Calculated properties

formula & symmetry & functional & result \\
\hline
ordered CsPbI1.5ClBr0.5 & Amm2, orthorhombic & r²SCAN & mean distance from I to its 2 nearest neighbours 3.203 Å \\
AlBrClI & P1, triclinic & r2SCAN+D3(BJ) & mean distance from I to its 2 nearest neighbours 2.708 Å \\
RhClI2 & C2/m & HSE06+D3 & mean distance from I to its 2 nearest neighbours 2.633 Å \\
ordered ScOI0.75Br0.25 & Cm, monoclinic & r2SCAN+D3(BJ) & mean distance from I to its 2 nearest neighbours 3.114 Å; mean distance from Br to its 2 nearest neighbours 2.686 Å \\
BiIMgS2 & C2/m, monoclinic & r²SCAN & mean distance from I to its 2 nearest neighbours 2.827 Å \\
CaI6Th & C2/m, monoclinic & r2SCAN+D3(BJ) & mean distance from I to its 2 nearest neighbours 3.096 Å \\
BrINbO & P1, triclinic & r2SCAN+D3(BJ) & mean distance from I to its 2 nearest neighbours 2.830 Å \\
ordered KC2N2I0.5Br0.5 & C2/m, monoclinic & GGA-PBEsol & mean distance from I to its 2 nearest neighbours 2.258 Å; mean distance from Br to its 2 nearest neighbours 2.099 Å \\